magnesium nickel germanide Mg$_{2}$Ni$_{3}$Ge$_{2}$ (R3m) by r2SCAN meta-GGA => ΔE$_{f}$ -0.30 eV/atom
TiPd7 (I4/mmm) by r2SCAN meta-GGA => ΔE$_{f}$ -0.38 eV/atom
ThK$_{2}$Ge$_{2}$O$_{6}$ (C2/m) by r2SCAN meta-GGA => ΔE$_{f}$ -2.43 eV/atom
intermetallic Ti$_{3}$PtZn$_{2}$ (P4mm) by r2SCAN meta-GGA => ΔE$_{f}$ -0.47 eV/atom